Simulation summary

Calculations on aqueous [Ce(HO2)3(H2O)4]⁺ (roughly bicapped square antiprismatic, singlet, ligand bound by 3 O and 3 OH, protonated at coordinated O ×3; ligand, in any protonation state: peroxide) with ωB97M-V/SMD//B3LYP-D4 with 12 explicit outer waters yield a summed IAO partial charge of the outer waters of 0.32 e.

With ωB97M-V/SMD//B3LYP-D4 with 12 explicit outer waters, we obtain for aqueous [CdF2(H2O)4] (octahedral, singlet) a summed IAO partial charge of the outer waters of 0.00 e.

Calculations on aqueous [Hf(C2O4)(OH)2(H2O)3] (pentagonal bipyramidal, singlet, ligand bound by 2 carboxyl O; ligand, in any protonation state: oxalate) with ωB97M-V/SMD//B3LYP-D4 with 12 explicit outer waters yield a summed IAO partial charge of the outer waters of 0.22 e.

With ωB97M-V/SMD//B3LYP-D4 with 12 explicit outer waters, we obtain for the aqueous [Sc(SO4)(H2O)5]⁺ ion (pentagonal bipyramidal, singlet, ligand bound by 2 sulfuryl O; ligand, in any protonation state: sulfate) a summed IAO partial charge of the outer waters of 0.53 e.